crystal; case; theory; remark; result
α-cristobalite SiO2 (101) with silanol number αOH = 4.9 nm⁻² (single silanols); "surface O atom (bonded to H, and to Cl of the adsorbate; accepting an H bond from O, donating an H bond to O; 1.4 Å above the adsorbate-free surface's top heavy atom) beside reacted ClF3 (split into ClF2HO (with OH from the slab, with no bond to the surface) and F (on Si)), adsorbed at an areal density of 0.61/nm²"; r²SCAN ΔSCF on r²SCAN+rVV10 geometries; "its lab check passed, but had no case like this; other products may be lower"; "O 1s XPS peak position on a binding-energy scale zeroed at the adsorbate-free surface's vacuum level and calibrated with one measured line 538.35 eV; O 1s binding energy shift relative to the substrate peak 0.37 eV; O 1s initial-state shift vs. the substrate line 0.80 eV; ΔBE_final(O 1s) vs. substrate peak -0.43 eV"
surface-hydroxylated m-ZrO2(-111) (4.5 OH_br/nm²); "surface O atom (bonded to 3 Zr, and to B of the adsorbate; 0.8 Å below the adsorbate-free surface's top heavy atom) beside reacted B2H6 (rearranged), adsorbed at an areal density of 0.75/nm²"; r²SCAN ΔSCF on r²SCAN+rVV10 geometries; "its lab check passed, but had no case like this; other products may be lower"; "O 1s XPS peak position on a binding-energy scale zeroed at the adsorbate-free surface's vacuum level and calibrated with one measured line 535.98 eV; O 1s binding energy shift relative to the substrate peak 1.32 eV; O 1s initial-state shift vs. the substrate line 0.81 eV; ΔBE_final(O 1s) vs. substrate peak 0.51 eV"
adsorbate-free Ir (111) facet; O atom (bonded to C) of intact adsorbed CO, adsorbed at an areal density of 0.98/nm²; r²SCAN ΔSCF on r²SCAN+rVV10 geometries; -; O 1s core-electron binding energy (CEBE) from EF on a scale anchored to one measured line 532.08 eV
bare a-HfO2; "surface O atom (bonded to 4 Hf; 2.2 Å below the surface's top heavy atom)"; HSE06 ΔSCF on r²SCAN+rVV10 geometries; "its lab check passed, but had no case like this; one small patch, and a learned potential made the glass"; "O 1s photoelectron peak position on a vacuum-referenced binding-energy scale calibrated with one experimental line 536.10 eV; O 1s binding energy shift relative to the substrate peak 0.48 eV"
am-InGaZnO4 with a surface OH concentration of 6.9 per nm²; "surface O atom (bonded to H and Ga, and to Zr of the adsorbate; donating an H bond to O; 1.1 Å below the adsorbate-free surface's top heavy atom) beside intact adsorbed ZrCp(NMe2)3, adsorbed at an areal density of 0.86/nm²"; PBEsol ΔSCF on r²SCAN+rVV10 geometries; "its lab check passed, but had no case like this; one small patch, and a learned potential made the glass; the surface is metastable, as it has a lower form; at best metastable, as a reacted form is lower"; "O 1s XPS peak position on a binding-energy scale zeroed at the adsorbate-free surface's vacuum level and calibrated with one measured line 536.29 eV; O 1s binding energy shift relative to the substrate peak 1.64 eV"
bare a-Al2O3; "surface O atom (bonded to 2 Al, and to Si of the adsorbate; 0.3 Å below the adsorbate-free surface's top heavy atom; one of 2 alike) beside reacted SiCl4 (split into Cl2Si (on O) and 2 × Cl (on Al)), adsorbed at an areal density of 0.90/nm²"; r²SCAN ΔSCF on r²SCAN+rVV10 geometries; "its lab check passed, but had no case like this; one small patch, and a learned potential made the glass; other products may be lower"; "O 1s XPS peak position on a binding-energy scale zeroed at the adsorbate-free surface's vacuum level and calibrated with one measured line 538.57 eV; O 1s binding energy shift relative to the substrate peak 1.70 eV; O 1s initial-state shift vs. the substrate line 1.58 eV; ΔBE_final(O 1s) vs. substrate peak 0.12 eV"
Ru(0001), with a full layer of H in fcc hollows; "O atom (in C3H7O; bonded to C, and to 3 Ru of the surface) of reacted acetone (turned into C3H7O (with H from the slab, on Ru)), coverage 0.99 per nm²"; r²SCAN ΔSCF on r²SCAN+rVV10 geometries; other products may be lower; O 1s core-electron binding energy (CEBE) from EF on a scale anchored to one measured line 531.16 eV
adsorbate-free W (110) facet; "O atom (bonded to Ru, and to 3 W of the surface; one of 3 alike) of intact adsorbed RuO4, adsorbed at an areal density of 0.88/nm²"; PBEsol ΔSCF on r²SCAN+rVV10 geometries; "its lab check passed, but had no case like this; partly dissociated, with a bond stretched by over 18%; at best metastable, as a reacted form is lower"; O 1s core-electron binding energy (CEBE) from EF on a scale anchored to one measured line 531.42 eV